DFT results

* surface dissociation step CHCC* + * → CCC* + H* on Ni/Si-terminated NiSi(111): RPBE//rev-vdW-DF2 activation barrier from the adsorbed reactant 1.84 eV
* SiH₂OC(CH₃)(CHC(CH₃)(O))(ads) → SiHOC(CH₃)(CHC(CH₃)(O))(ads) + H(ads) on Ru(0001): rev-vdW-DF2 (remark: this method missed its lab check) activation barrier from the adsorbed reactant 0.04 eV
* Mo(C₂H₅)F₃* → MoF₃* + C₂H₅* on Mo(110): optB88-vdW//rev-vdW-DF2 (remark: the same calculation in rev-vdW-DF2 missed its lab check) activation barrier from the adsorbed reactant 0.48 eV
* elementary step N₂H₄(ad) → NH₂NH(ad) + H(ad) on acac-modified Rh(111) (ligand density 1.9 nm⁻²), 1.57 nm² cell, acac: acetylacetonate: rev-vdW-DF2 (remark: this method missed its lab check on clean surfaces' barriers; the barrier may be too high, as the path starts above the reactants' lowest state) activation barrier from the adsorbed reactant 1.31 eV, reverse activation barrier from the separately adsorbed products 1.16 eV
* loss of one O atom from adsorbed CH₃CO to the Ir(111) surface, leaving CH₃C* and O*: optB88-vdW//rev-vdW-DF2 (remark: the same calculation in rev-vdW-DF2 missed its lab check) activation barrier from the adsorbed reactant 1.51 eV
* decomposition of MoNI₂* to MoI₂* + N* on the Mo/N-terminated (001) surface of β-Mo₂N: rev-vdW-DF2 (remark: this method missed its lab check; only an estimate, as no saddle converged) activation barrier from the adsorbed reactant 1.19 eV
* the reaction SiCl3I* → SiCl3* + I* on Ni-terminated δ-Ni2Si(100) (axes b < a < c): RPBE//rev-vdW-DF2 activation barrier from the adsorbed reactant 0.54 eV, energy of the transition state relative to the gas-phase reactant 0.33 eV
* the reaction CH3NC* → CH3N* + C* on Al-terminated RuAl(100): rev-vdW-DF2 (remark: this method missed its lab check) activation barrier from the adsorbed reactant 1.29 eV
* the reaction CH3NH* → CH2NH* + H* on Si-terminated NiSi2(111): rev-vdW-DF2 (remark: this method missed its lab check) activation barrier from the adsorbed reactant 1.04 eV
* the reaction Al(CH3)ClI* → AlClI* + CH3* on Al-terminated Al3Ta(110): r2SCAN+rVV10//rev-vdW-DF2 (remark: the same calculation in rev-vdW-DF2 missed its lab check; the saddle has no imaginary mode on a rigid slab) activation barrier from the adsorbed reactant 0.75 eV, energy of the transition state relative to the gas-phase reactant -1.48 eV
* the reaction MoH2Cp2* → MoHCp2* + H* on Si-terminated hexagonal MoSi2(10-11): optB88-vdW//rev-vdW-DF2 (remark: the same calculation in rev-vdW-DF2 missed its lab check) activation barrier from the adsorbed reactant 0.30 eV, energy of the transition state relative to the gas-phase reactant -1.04 eV
* SiI₂OCH₃(a) → SiIOCH₃(a) + I(a) on the Si-terminated (10-12) face of TaSi₂: rev-vdW-DF2 (remark: this method missed its lab check) activation barrier from the adsorbed reactant 0.24 eV